Computed values

| compound | space group | system | functional | remark | result |
|---|---|---|---|---|---|
| an adatom of H on the Se face on free-standing monolayer MoSSe (Janus 2H) | - | - | dielectric-dependent range-separated hybrid r2SCAN | the same atoms are lower as another defect; such values missed their lab check | (+1/0) thermodynamic transition level above the valence band edge 1.10 eV; (+1/0) thermodynamic transition level below the conduction band edge 1.49 eV; position of the +1/0 defect transition level relative to E_vac -5.23 eV; (0/−1) thermodynamic transition level above the valence band edge 2.06 eV; (0/−1) thermodynamic transition level below the conduction band edge 0.54 eV; position of the 0/-1 defect transition level relative to E_vac -4.28 eV |
| Si-I | - | As_i, net spin 0 μB at charge +1 and 1 μB at charge 0 | HISS | this method missed its lab check | (+1/0) thermodynamic transition level above the valence band edge 0.46 eV; (+1/0) thermodynamic transition level below the conduction band edge 0.95 eV |
| BiSbTe3 | P2/m | Ta on Bi's site, an ordered alloy | G₀W₀@r2SCAN + r2SCAN+rVV10 relaxation energies | an unsure finite-size correction; spin-orbit coupling matters here, and is left out; less sure for a partly filled d or f shell; a charge may not be stable; not converged with the cell's size; not checked against measurements | (+2/+1) thermodynamic transition level above the valence band edge 0.52 eV |
| alpha-Al2O3 | R-3c | Zr on Al's site, in its lowest form at each charge | r2SCAN meta-GGA | not checked against measurements | (0/−1) thermodynamic transition level above the valence band edge 6.55 eV; pressure derivative of the (0/-1) level position above the valence-band maximum 16 meV/GPa; pressure coefficient of the (0/-1) transition level relative to the conduction band, as depth below the CBM 34 meV/GPa |